{"compound": "RuIr2TaO8", "space_group": "Cmm2", "method": "DFT (PBE)", "net magnetic moment [μB/atom]": 0.06}
{"compound": "bulk Janus 3R-MoSSe", "method": "PBE+D3(BJ)", "lowest optical phonon at the zone centre (negative if imaginary) [cm⁻¹]": 206.4}